Computed values

Compound; System; Theory; Force pulling the MoCl back (at 15.28 fs) [eV/Å]; Force pulling the MoCl back (at 31.53 fs) [eV/Å]; Force pulling the MoCl back (at 46.52 fs) [eV/Å]; Force pulling the MoCl back (at 66.53 fs) [eV/Å]; Force pulling the MoCl back (at 90.99 fs) [eV/Å]; Force pulling the MoCl back (at 116.7 fs) [eV/Å]
clean Mo(110) + 1.2 Cl/nm²; recoil ejection of MoCl from the surface, kick along the outward normal to the group MoCl as a whole with ligands that it shared with its neighbours, which has 10 Mo-Mo and 2 Cl-Mo bonds to the surface and whose Mo lies 1.92 Å below the highest atom, 0.84 nm² cell at 0 K, one trajectory after a recoil of 9.083 eV; r2SCAN molecular dynamics; 3.01; 3.08; 2.76; 2.25; 2.15; 1.87